Calculations on Al7N2P3As2 (space group Cm, No. 8) with SevenNet-0 (machine-learned potential) yield a formation energy of -0.61 eV/atom. With WC, we obtain for cubic Laves phase ZrIr2 (remark: doubtful: it includes the strain energy of another functional's geometry) a formation energy of -0.68 eV/atom. With PBE, we obtain for Zr3AlC2 MAX phase a formation energy of -0.81 eV/atom. Calculations on ordered Ge0.5Si0.5O2 (space group Pmn2_1, No. 31) with r²SCAN (remark: doubtful: it includes the strain energy of another functional's geometry) yield a formation energy of -2.35 eV/atom. Calculations on TaMo3C4 (space group Pm-3m) with PBEsol yield a formation energy of -0.14 eV/atom. With PBEsol, we obtain for LiCuH2 (space group P4/mmm) a formation energy of -0.13 eV/atom. Calculations on Hf3MoNb2N6 (space group P-3m1, No. 164) with MACE-MPA-0 (machine-learned potential) yield a formation energy of -1.26 eV/atom. With r2SCAN+rVV10, we obtain for HfSSe (space group C2/m, No. 12) (remark: doubtful: it includes the strain energy of another functional's geometry) a formation energy of -1.72 eV/atom.